Within PBE+D3(BJ), Hg<sub>2</sub>PI (R3m) (ε = +2.4% along [11-20], all other strain components zero) is found to have an E<sub>strained</sub> − E<sub>unstrained</sub> of 2.996 meV per atom and a longitudinal stress in uniaxial tension (+) or compression (−) of 1.321 GPa. Within r2SCAN+rVV10, PbSbS<sub>2</sub>Br (C2/m) (ε = +2% along [100], all other strain components zero) is found to have a calculated smallest valence-to-conduction band gap at the same k-point of 1.622 eV. vacancy-ordered double perovskite cesium titanium(IV) chloride (under an applied pressure of 6 GPa) was studied in PBE, where its calculated smallest valence-to-conduction band gap at the same k-point equals 2.180 eV. GeSiO<sub>4</sub> (C222<sub>1</sub>) was studied in revPBE (remark: doubtful: it includes the strain energy of another functional's geometry), where its heat of formation equals -2.00 eV per atom.